| compound | space group | method | CIELAB lightness L* | a* coordinate in CIELAB color space | CIE 1976 b* coordinate | chroma (C*$_{ab}$) |
|---|---|---|---|---|---|---|
| Ag1 Cu2 Ga2 Zn2 | #12 | DFT (r2SCAN) | 88 | 1 | 1 | 2 |
| Ir1 Rh5 | #12 | DFT (r2SCAN) | 92 | -1 | 3 | 3 |
| SrPd3Bi2 | C2/m | DFT (r2SCAN) | 74 | 0.00 | 2 | 2 |
| Ag5 F2 Se2 | #12 | DFT (r2SCAN) | 56 | -8 | -9 | 12 |